When Cu2SSe2Sn in Cc is calculated with r²SCAN+rVV10, the cohesive energy per atom is 3.73 eV per atom and the D(EF) is 0.007 per eV per atom.

We ran r²SCAN on CN36Sc30Ta6 in Cm (without spin polarization) and found that its cohesive energy per atom is 6.77 eV per atom and its D(EF) is 0.166 per eV per atom.